YPdGe in Pnma, no. 62 by DFT-r2SCAN -> ΔH_f -1.04 eV atom⁻¹
Sr₃ZrO₅ in P1, no. 1 by DFT-r2SCAN -> ΔH_f -3.27 eV atom⁻¹
MnFe₂ in Cmcm, no. 63 by DFT-r2SCAN -> ΔH_f 0.16 eV atom⁻¹
Cr5B in Cmcm by DFT-r2SCAN -> ΔH_f 0.01 eV atom⁻¹
FeNi in R-3m, no. 166 by DFT-r2SCAN -> ΔH_f 0.00 eV atom⁻¹
Lu₃FeCo₂C₃ in P-4m2, no. 115 by DFT-r2SCAN -> ΔH_f -0.36 eV atom⁻¹
CoInO₃ in Cmcm, no. 63 by DFT-r2SCAN -> ΔH_f -1.48 eV atom⁻¹
V6ZnSn in R-3m by DFT-r2SCAN -> ΔH_f -0.09 eV atom⁻¹
Ag2(NO3)F in P-6m2 by DFT-r2SCAN -> ΔH_f -0.42 eV atom⁻¹
YCdAsO in P4/nmm, no. 129 by DFT-HSE06 -> ΔH_f -1.83 eV atom⁻¹
Cu₃CdMnAsO₆ in C2, no. 5 by r2SCAN+U -> ΔH_f -1.22 eV atom⁻¹
Al₂WO₆ in P-31m, no. 162 by DFT-r2SCAN -> ΔH_f -2.83 eV atom⁻¹
CuAl₂Sn₂P₅ in P-4, no. 81 by r2SCAN+rVV10 -> ΔH_f -0.36 eV atom⁻¹
SnNb₂O₇ in Pnma, no. 62 by r2SCAN+rVV10 -> ΔH_f -2.62 eV atom⁻¹
KBa₅Fe₇O₁₆ in I-4, no. 82 by r2SCAN+U -> ΔH_f -2.22 eV atom⁻¹
ScSb3Te6 in C2/c by r2SCAN+rVV10 -> ΔH_f -0.42 eV atom⁻¹
RuO₃ in Immm, no. 71 by r2SCAN+rVV10 -> ΔH_f -0.90 eV atom⁻¹
HfTa₂Sn₃ in C2/m, no. 12 by DFT-r2SCAN -> ΔH_f -0.18 eV atom⁻¹
MnCo3H in I4mm by DFT-r2SCAN -> ΔH_f 0.06 eV atom⁻¹
TiRu₂ in P2₁/m, no. 11 by DFT-r2SCAN -> ΔH_f -0.51 eV atom⁻¹
ThAu₂P₂ in P-3m1, no. 164 by DFT-r2SCAN -> ΔH_f -0.75 eV atom⁻¹
AuSbP₅ in P2₁/m, no. 11, NSP calculation by r2SCAN+rVV10 -> ΔH_f -0.01 eV atom⁻¹
NaTaNb₂N₄ in Pmma, no. 51 by DFT-r2SCAN -> ΔH_f -1.20 eV atom⁻¹
LaAlSiS5 in P21/c by r2SCAN+rVV10 -> ΔH_f -1.48 eV atom⁻¹
Ag24Au5 in I-43m by DFT-r2SCAN -> ΔH_f 0.05 eV atom⁻¹
Fe₇Co₁₀SnGe₂ in I4/mmm, no. 139 by DFT-r2SCAN -> ΔH_f -0.17 eV atom⁻¹
Li₃Sb in Fm-3m, no. 225 by DFT-r2SCAN -> ΔH_f -0.73 eV atom⁻¹
LaBi₂ScO₆ in P2₁, no. 4 by r2SCAN+rVV10 -> ΔH_f -2.59 eV atom⁻¹
Ag2Ir2O5 in C2/m by DFT-r2SCAN -> ΔH_f -0.63 eV atom⁻¹
Ba₂Sr₆Ti₅Re₃O₂₄ in P4/mmm, no. 123 by r2SCAN+U -> ΔH_f -3.06 eV atom⁻¹
BaPbSn in P2₁/m, no. 11 by r2SCAN+rVV10 -> ΔH_f -0.68 eV atom⁻¹
Sc₂IrO₅ in Cmcm, no. 63 by DFT-r2SCAN -> ΔH_f -2.59 eV atom⁻¹